Simulation summary

We ran LC-ωPBE-D3(BJ)/SMD//B3LYP-D4 on the H3PO4-aided aqueous reaction of water with the SiGe model cluster Si(GeH3)3-GeH3 that breaks the Si–Ge bond (3 further explicit waters, etchant at 1 mol/L, direct path with no adduct) (remark: this method missed its lab check; the change with temperature is unreliable; rough, as its top isn't a saddle; ωB97M-V's barriers for Ge and SiGe are far above those from measured etch rates) and found that its per-bond log10 TST rate (rate in s⁻¹) for 1 M etchant at T = 80 °C is -11.6 and its per-bond log10 TST rate (rate in s⁻¹) for 1 M etchant at T = 160 °C is -8.9.
We ran PBE0-D3(BJ)/SMD//B3LYP-D4 on the aqueous cleavage of the Si-O bond of Si(OH)3-OC(O)CH3 (a cluster model of deposited SiO2) by F⁻ (3 further explicit waters, etchant at 1 mol/L, associative path) (remark: this method missed its lab check; the change with temperature is unreliable) and found that its per-bond log10 TST rate (rate in s⁻¹) for 1 M etchant at T = 80 °C is 6.4.
When the aqueous cleavage of the Zn-O bond of Zn(OH)(H2O)2-OSn(OH)3 (a cluster model of an oxide of In, Ga, Zn or Sn, such as IGZO or ITO) by OH⁻ (3 further explicit waters, etchant at 1 mol/L, hydrolysis) is calculated with PBE0-D3(BJ)/SMD//B3LYP-D4 (remark: this method missed its lab check; the change with temperature is unreliable; the metal has fewer neighbors than in many solids, so may react far more easily than its film; the metal may hold too few waters; ωB97M-V's barriers on metals are below measured ones; forms with a further bridge, which can be much lower, were left out), the per-bond log10 TST rate (rate in s⁻¹) for 1 M etchant at T = 80 °C is 6.3.
When F⁻ attack on a SiF3-NHBH2 cluster representing SiBN with Si–N bond rupture in aqueous medium (3 further explicit waters, etchant at 1 mol/L, associative path) is calculated with r²SCAN-D4/SMD//B3LYP-D4 (remark: this method missed its lab check; the change with temperature is unreliable; ωB97M-V's Si-N barriers are far below those from measured etch rates), the per-bond log10 TST rate (rate in s⁻¹) for 1 M etchant at T = 80 °C is 3.3.
When aqueous Ti-O scission with H2PO4⁻ as the etching species (Ti(OH)3-OTi(OH)3 cluster for TiO2) (3 further explicit waters, etchant at 1 mol/L, a path on which the metal first binds the new group) is calculated with ωB97M-V/C-PCM//B3LYP-D4 (remark: this method missed its lab check; the change with temperature is unreliable; the metal has fewer neighbors than in many solids, so may react far more easily than its film; the metal may hold too few waters; ωB97M-V's barriers on metals are below measured ones; forms with a further bridge, which can be much lower, were left out), the per-bond log10 TST rate (rate in s⁻¹) for 1 M etchant at T = 80 °C is 4.0 and the per-bond log10 TST rate (rate in s⁻¹) for 1 M etchant at T = 160 °C is 5.6.
We ran LC-ωPBE-D3(BJ)/SMD//B3LYP-D4 on the aqueous cleavage of the Si-O bond of Si(CH=CH2)(CH3)2-OSiH3 (a cluster model of a silylated oxide or low-k film) by HF (3 further explicit waters, etchant at 1 mol/L, associative path) (remark: this method missed its lab check; the change with temperature is unreliable) and found that its per-bond log10 TST rate (rate in s⁻¹) for 1 M etchant at T = 80 °C is -3.7.
When H3O⁺-promoted hydrolysis of the Ge–O bond of the SiGe oxide model cluster Ge(OH)3-OSiH3 in water (2 further explicit waters, etchant at 1 mol/L, associative path) is calculated with ωB97M-V/C-PCM//B3LYP-D4 (remark: this method missed its lab check; the change with temperature is unreliable; probably too high, as the hydronium must stay beside the bond), the per-bond log10 TST rate (rate in s⁻¹) for 1 M etchant at T = 80 °C is 3.7 and the per-bond log10 TST rate (rate in s⁻¹) for 1 M etchant at T = 160 °C is 3.6.
We ran PBE0-D3(BJ)/SMD//B3LYP-D4 on the breaking of the Si-N bond by HF2⁻(aq) in SiN_x modeled as the cluster SiF3-N(SiH3)2 (6 further explicit waters, etchant at 1 mol/L, associative path) (remark: this method missed its lab check; the change with temperature is unreliable; rough, as its top isn't a saddle; ωB97M-V's Si-N barriers are far below those from measured etch rates) and found that its per-bond log10 TST rate (rate in s⁻¹) for 1 M etchant at T = 80 °C is 5.4.